Simulation summary

Formula	Space group	Case	Functional	Computed band gap [eV]
Al3GaP2As2	#38	-	HISS	2.2
Al2PTaO8	Cmmm	-	TASK	2.8
HfZrPb4	#2	-	DFT-r2SCAN	0.0
BaAl2H2	#164	-	LDA (VWN)	0.0
LaH2I	#166	under +3% shear between [11-20] and [1-100]	TASK	3.3
HfIn2	#123	-	DFT-HSE06	0.0
MgHgS2	#12	-	GW (G0W0 from PBEsol)	2.8
Ti3Zn2Si	#123	-	DFT-HSE06	0.0